* Cd2Zn3S3Se2 (Cm, #8), As(S) defect (next to 4 Zn), substitution level 1/9: GGA-PBE (remark: doubtful: the moment doesn't fit the electron count, so bands are partly filled on this k-mesh) total magnetic moment per cell 0.688 μ_B, largest single-site spin moment (m_max) 0.097 μ_B
* tetragonal γ-lithium metaaluminate, N(O) defect, x_N = 12.5%: GGA-PBE total magnetic moment per cell 1 μ_B, largest single-site spin moment (m_max) 0.555 μ_B
* InGaAl2N4 (Pm, #6), Hg(Ga) defect, substitution level 1/4: GGA-PBEsol total magnetic moment per cell 0.918 μ_B, largest single-site spin moment (m_max) 0.139 μ_B
* Na4Cl3Br (Immm, #71), Vac(Br)⁰ defect, biaxially strained by -0.75% in the (100) plane, cell of 32 atoms: GGA-PBE (remark: doubtful) total magnetic moment per cell 1.001 μ_B
* periclase (magnesia), Sb(Mg) defect, substitution level 1/16: LDA (VWN) total magnetic moment per cell 0.930 μ_B, largest single-site spin moment (m_max) 0.203 μ_B
* α-TiCl3 (R-3), Cd substituting for Ti, 25% Cd: PBE+D3(BJ) total magnetic moment per cell 1.997 μ_B, largest single-site spin moment (m_max) 0.741 μ_B
* GaAl3O6 (R3, #146), Vac(Al)⁰ defect (site 2 of 3), 40-atom supercell: GGA-PBEsol (remark: doubtful) total magnetic moment per cell 3 μ_B
* SnSi4C5 (P3m1, #156), Al(Sn) defect, substitution level 1/7: r²SCAN (remark: doubtful: the moment doesn't fit the electron count, so bands are partly filled on this k-mesh) total magnetic moment per cell 0.556 μ_B, largest single-site spin moment (m_max) 0.053 μ_B
* zirconium titanate (Pmma, #51), vanadium-on-titanium substitution, substitution level 1/8: GGA-PBEsol (remark: doubtful: the moment doesn't fit the electron count, so bands are partly filled on this k-mesh) total magnetic moment per cell 0.778 μ_B, largest single-site spin moment (m_max) 0.589 μ_B
* GaAl5As6 (Cm, #8), Pb(Al) defect (site 4 of 5), x_Pb = 6.67%: r²SCAN (remark: doubtful) total magnetic moment per cell 0.499 μ_B, largest single-site spin moment (m_max) 0.043 μ_B
* B1 barium monoselenide, Vac(Se)⁰ defect, 32-atom supercell: PBE+D3(BJ) (remark: doubtful: the moment doesn't fit the electron count, so bands are partly filled on this k-mesh) total magnetic moment per cell 0.750 μ_B, largest single-site spin moment (m_max) 0.140 μ_B
* Mg4ZnO5 (R-3m, #166), N(O) defect (site 3 of 3), substitution level 1/20: GGA-PBE total magnetic moment per cell 1 μ_B, largest single-site spin moment (m_max) 0.445 μ_B
* graphite (carbon) (P6_3/mmc, #194), Vac(C)⁰ defect (site 2 of 2), 36-atom supercell: rev-vdW-DF2 (remark: doubtful: the moment doesn't fit the electron count, so bands are partly filled on this k-mesh) total magnetic moment per cell 0.833 μ_B, largest single-site spin moment (m_max) 0.135 μ_B
* ilmenite-type LiNbO3 (R-3), neutral Nb interstitial, 40-atom cell: WC total magnetic moment per cell 1 μ_B, largest single-site spin moment (m_max) 0.222 μ_B
* half-Heusler HfCoBi, Ru(Co) defect, substitution level 1/8: LAK (remark: doubtful) total magnetic moment per cell 0.408 μ_B, largest single-site spin moment (m_max) 0.064 μ_B
* Ba2LaNbO6 (C2/m, #12), Cl(O) defect (5-fold site), x_Cl = 16.7%: GGA-PBE (remark: doubtful: the moment doesn't fit the electron count, so bands are partly filled on this k-mesh) total magnetic moment per cell 0.843 μ_B, largest single-site spin moment (m_max) 0.476 μ_B
* NiCO3 (R-3c), neutral Ni vacancy, 30-atom cell: GGA-PBE total magnetic moment per cell 0.001 μ_B, largest single-site spin moment (m_max) 1.582 μ_B
* Al7P3As2Sb2 (R3m, #160), Vac(Sb)⁰ defect (site 1 of 2), 56-atom supercell: SCAN (remark: doubtful) total magnetic moment per cell 1 μ_B
* rubidium auride (Pm-3m, #221), Cd(Au) defect, substitution level 1/16: GGA-PBE (remark: doubtful) total magnetic moment per cell 0.240 μ_B, largest single-site spin moment (m_max) 0.027 μ_B
* In2MnFeO6 (P-6m2, #187), Sn(In) defect, substitution level 1/6: GGA-PBE (remark: not the ground state) total magnetic moment per cell 25.32 μ_B, largest single-site spin moment (m_max) 3.558 μ_B
* alpha-cadmium(II) sulfate (Pmn2_1, #31), Cu(Cd) defect, substitution level 1/4: GGA-PBE total magnetic moment per cell 1 μ_B, largest single-site spin moment (m_max) 0.617 μ_B
* ZrSSe (P3m1), neutral S vacancy (site 1 of 3), 36-atom cell: r2SCAN+rVV10 (remark: doubtful: the moment doesn't fit the electron count, so bands are partly filled on this k-mesh) total magnetic moment per cell 1.777 μ_B, largest single-site spin moment (m_max) 0.191 μ_B
* boron nitride (P-6m2, #187), Si(N) defect (site 1 of 2), substitution level 1/24: LDA total magnetic moment per cell 1 μ_B, largest single-site spin moment (m_max) 0.588 μ_B
* zinc(II) sulfide (P3m1, #156), Bi(S) defect, substitution level 1/18: GGA-PBE (remark: doubtful: the moment doesn't fit the electron count, so bands are partly filled on this k-mesh) total magnetic moment per cell 0.779 μ_B, largest single-site spin moment (m_max) 0.215 μ_B
* HfSnO4 (Cmmm, #65), Vac(Sn)⁰ defect, biaxially strained by +3% in the (001) plane (tetragonal {001}), cell of 24 atoms: GGA-PBEsol total magnetic moment per cell 3.983 μ_B, largest single-site spin moment (m_max) 0.642 μ_B
* Ge3Si3N8 (P-6, #174), Vac(N)⁰ defect (next to 3 Si), 28-atom supercell: GGA-PBE (remark: doubtful) total magnetic moment per cell 1 μ_B
* HfZrSi2O8 (I-4m2, #119), Bi(Hf) defect, substitution level 1/4: GGA-PBE total magnetic moment per cell 1 μ_B, largest single-site spin moment (m_max) 0.143 μ_B
* HfZr3O8 (I-42m), neutral Zr vacancy (site 2 of 2), 24-atom cell: GGA-PBE total magnetic moment per cell 3.999 μ_B, largest single-site spin moment (m_max) 0.576 μ_B
* aluminium sulphide (R-3c, #167), Vac(Al)⁰ defect, 30-atom supercell: revPBE (remark: doubtful: the moment doesn't fit the electron count, so bands are partly filled on this k-mesh) total magnetic moment per cell 1.484 μ_B, largest single-site spin moment (m_max) 0.291 μ_B
* α2-Ti3Ga, Mn(Ti) defect, substitution level 1/18: r2SCAN+rVV10 (remark: doubtful: the moment doesn't fit the electron count, so bands are partly filled on this k-mesh) total magnetic moment per cell 1.723 μ_B, largest single-site spin moment (m_max) 3.514 μ_B
* M'-type yttrium orthotantalate, Y(Ta)⁰ defect, 24-atom supercell: HSE06@PBE (remark: doubtful) total magnetic moment per cell 2 μ_B
* α-Si3N4 (P31c), Ga substituting for Si (site 1 of 2), 1 in 12: PW91 (remark: doubtful) total magnetic moment per cell 0.497 μ_B, largest single-site spin moment (m_max) 0.053 μ_B